## gaseous Ti(NH2)(NMe2), name: amido(dimethylamido)titanium
PBE0-D3(BJ)//ωB97X-D3(BJ) results
remark: not checked against measurements; a structure keeps a stray imaginary mode
vertical ionization energy: 6.09 eV
adiabatic ionisation energy: 6.01 eV
vertical first electron affinity: 0.20 eV
adiabatic electron affinity: 0.27 eV

## amorphous 4:2:3 indium-gallium-zinc oxide, Ga atom (bonded to 4 O; 3.74 Å from the defect) at an O vacancy (charge +2; the missing O was bonded to 1 In, 1 Ga and 1 Zn; nearest metals Zn at 2.0 Å, Ga at 2.5 Å, In at 2.5 Å, Zn at 3.2 Å and Ga at 3.6 Å)
LAK on r2SCAN geometries results
remark: such values missed their lab check; a learned potential made the glass
C_Q(⁷¹Ga): -10.9 MHz

## α-PbO2-type TiO2 supercell of 8 formula units with 2 Ti replaced by In and another 1 by W, most stable configuration found, fully relaxed cell
GGA-PBEsol results
remark: the same calculation in r2SCAN+rVV10 missed its lab check; these methods wrongly put other TiO2 phases below rutile; the α-PbO2-type cell's phonons weren't tested
total energy referenced to the rutile polymorph: -73.7 meV per formula unit

## the gas-phase dissociation MoCl3I → MoCl3 + I
ωB97M-V//ωB97X-D3(BJ) results
remark: not checked against measurements
BDE(0 K): 1.91 eV

## gas-phase dissociative electron attachment e⁻ + CH2CHO → CH2=C=O + H⁻, parent molecule: vinoxy radical
PBE0-D3(BJ)//ωB97X-D3(BJ) results
remark: not checked against measurements
0 K thermochemical limit for the reaction: 0.96 eV

## gas-phase dissociative electron attachment e⁻ + GeCl(OEt) → Ge(OEt) + Cl⁻
PBE0-D3(BJ)//ωB97X-D3(BJ) results
remark: not checked against measurements
0 K thermochemical limit for the reaction: 0.77 eV

## amorphous InGaZnO4 quenched at 3 K/ps, Ga atom (bonded to 4 O; 3.88 Å from the defect) at interstitial H (charge +1; as a hydroxyl; nearest metals Zn at 2.4 Å, In at 2.6 Å, In at 2.7 Å, Zn at 2.9 Å and Zn at 3.0 Å)
r²SCAN results
remark: not checked against measurements; a learned potential made the glass; without the cell's charged background, about 0.2 eV higher per unit of positive charge; with the core hole its sign may differ
initial-state gallium 1s core-electron binding energy minus its mean value in the film without defects: 0.04 eV
Ga 1s binding energy shift in the initial-state approximation, relative to the same atom without the defect: 0.03 eV

## one Li atom on free-standing monolayer 1H-MoS2 with a vacancy of one Mo and all its six S neighbours, where it lands, in a periodic sheet of 74 atoms
HSE06+rVV10 on r2SCAN+rVV10 geometries results
HOMO energy relative to the vacuum level on the atom's side: -5.94 eV
lowest unoccupied eigenvalue aligned to the electrostatic vacuum potential on the atom's side: -5.25 eV

## Si4O5N2 on Si(001), Si dangling bond (backed by three Si, a model of the Pb1 centre) near the interface, 1.0 Å into the Si from interface 2, total charge 0, reaction: Si-H + H2O → Si-OH + H2
RPBE results
remark: one path at one site in one model; the bonds that change differ from those named; the products have a lower arrangement; not checked against measurements
ETS − EFS: 1.37 eV
reaction energy: 0.67 eV

## periodic bulk crystal of MgCl2 in R-3m, etch reaction MgCl2(s) + en(g) → MgCl2(en)(g) (en = ethylenediamine)
HSE06-D3(BJ)//r2SCAN+rVV10 results
remark: only r2SCAN+rVV10 has a lab check's verdict
ΔE_rxn per atom removed (overall reaction): 0.51 eV

## gaseous ZnClI, name: chloroiodozinc
r2SCAN-D4//ωB97X-D3(BJ) results
remark: not checked against measurements
adiabatic ionisation energy: 9.85 eV
adiabatic electron affinity: 1.33 eV

## an O vacancy with added N near the interface of amorphous HfO2 on amorphous In3GaZn2O8, 0.5 Å into the amorphous In3GaZn2O8 from interface 2
TASK results
remark: one site in one model; a metastable level in HSE06; the glass itself may hold the carrier; the same calculation in HSE06 missed its lab check
+1/0 trap level above the valence band edge of amorphous In3GaZn2O8: 1.08 eV

## H/Si(111) at a coverage of one H on every top-layer Si atom, etch step (*Si)GeHCl2 + HF(g) → *SiH + GeHCl2F(g) (HF breaking the last Ge-Si back bond), lateral cell size: 1.15 nm²
HSE06-D3(BJ)//r2SCAN+rVV10 with a ωB97M-V cluster correction results
remark: not checked against measurements
adsorption energy of the pre-reaction complex (negative if exothermic): -0.24 eV
ΔE (separated reactants → separated products): 0.15 eV
relative energy of the adsorbed product state (separated reactants = 0): -0.16 eV
desorption energy E_des of the volatile product: 0.30 eV

## gaseous NiHCl
PBE0-D3(BJ) results
EBS(MS = 0) − E(S = 1): 50.9 kJ/mol

## a free-standing (100) film of 6 cation layers cut from polar orthorhombic (Pca21) Hf0.5Zr0.5O2, polar axis c, Hf and Zr in alternate planes, with 2 HF taken up on each face per 26 Å² cell
r2SCAN+rVV10 results
remark: the same calculation in HSE06 missed its lab check; sensitive to the arrangement of H; the k-mesh can miss a band edge
ionisation energy from the bulk band edge (polarisation's positive face): 7.50 eV
ionization energy (IE) from the bulk VBM at the face with negative polarization charge: 7.68 eV

## 3C-SiC crystal (F-43m) with 1.8×10²¹ arsenic atoms per cubic centimeter incorporated on 3.7% of its carbon sites, periodic charge-neutral doping, pristine r2SCAN lattice constants, SOC not included
LAK on r2SCAN geometries results
remark: the same calculation in HSE06 missed its lab check
calculated change in Eg on adding as many electrons to the undoped host in jellium: -0.060 eV
optical effective mass of the undoped host with the same number of electrons added in a jellium background: 0.385 m_e
bare plasma frequency ωp of the dopant-free host with equally many electrons in jellium: 2.53 eV